According to rev-vdW-DF2, Mo$_{2}$Ta$_{8}$TiHf [P$\bar{1}$, #2] (remark: doubtful: it includes the strain energy of another functional's geometry) has a mixing energy relative to TiTa$_{4}$Mo and HfTa$_{4}$Mo in the C2/m structure of 5.106 meV atom⁻¹.